With LAK on r2SCAN geometries, we obtain for an In atom (bonded to 4 O; to 5 O without the defect; 3.67 Å from the defect) at an O vacancy (charge +2; the missing O was bonded to 1 In and 2 Ga; nearest metals Ga at 1.6 Å, Ga at 2.1 Å, In at 2.3 Å, In at 3.3 Å and Zn at 3.6 Å) in a-InGaZnO<sub>4</sub> (cooling rate 270 K/ps) (remark: such values missed their lab check, which had only other elements; a learned potential made the glass; includes a lasting rearrangement of the glass) an indium-115 quadrupolar coupling C_Q of 230 MHz.